{"compound": "gaseous GeMe(OH)", "system": "name: hydroxo(methyl)germanium", "method": "binary-encounter-Bethe (BEB) theory on G0W0 levels//ωB97X-D3(BJ)", "remark": "this method missed its lab check", "maximum total ionisation cross section by electron impact [Å²]": 9.01}
{"compound": "gaseous GaCl(NH3)", "system": "name: amminechlorogallium", "method": "binary-encounter-Bethe (BEB) theory on G0W0 levels//ωB97X-D3(BJ)", "remark": "this method missed its lab check", "maximum total ionisation cross section by electron impact [Å²]": 10.7}
{"compound": "gaseous GaH3(NHMe2)", "system": "name: (dimethylamine)trihydridogallium", "method": "binary-encounter-Bethe (BEB) theory on Hartree-Fock orbitals with an ωB97M-V threshold", "remark": "this method missed its lab check", "maximum total ionisation cross section by electron impact [Å²]": 12.1}
{"compound": "gaseous AsH2(NH2)", "system": "name: aminoarsine", "method": "binary-encounter-Bethe (BEB) theory on Hartree-Fock orbitals with an ωB97M-V threshold", "remark": "this method missed its lab check", "maximum total ionisation cross section by electron impact [Å²]": 7.42}